Simulation summary

1. the transition state in the aqueous cleavage of the Ge-H bond of Ge(GeH3)3-H (a cluster model of germanium) by acid hydrolysis with H3O⁺, 3 further explicit waters, etchant at 1 mol/L, direct path with no adduct; at this point: Ge-O forms, Ge-H breaks and 2 H transfers: ωB97M-V/SMD//B3LYP-D4 Ge-H Wiberg bond order (bond to the leaving group) 0.39, intrinsic atomic orbital charge on the central Ge 0.20 e, intrinsic atomic orbital charge on the leaving H -0.11 e, Ge-O Wiberg bond order (forming bond) 0.17
2. transition state in the aqueous cleavage of the Ge-H bond of Ge(SiH3)3-H (a cluster model of SiGe) by HF2⁻ with NH4⁺, 3 further explicit waters, etchant at 1 mol/L, its parts already together, direct path with no adduct; at this point: 2 Ge-F bonds form, Ge-H breaks and H transfer: ωB97M-V/SMD//B3LYP-D4 Ge-H Wiberg bond order (bond to the leaving group) 0.31, intrinsic atomic orbital charge on the central Ge 0.19 e, intrinsic atomic orbital charge on the leaving H -0.23 e
3. the transition state in the aqueous cleavage of the Ge-H bond of Ge(SiH3)3-H (a cluster model of SiGe) by acid hydrolysis with H3O⁺, 3 further explicit waters, etchant at 1 mol/L, direct path with no adduct; at this point: Ge-O forms, Ge-H breaks and H transfer: ωB97M-V/SMD//B3LYP-D4 Ge-H Wiberg bond order (bond to the leaving group) 0.36, intrinsic atomic orbital charge on the central Ge 0.10 e, intrinsic atomic orbital charge on the leaving H -0.13 e, Ge-O Wiberg bond order (forming bond) 0.22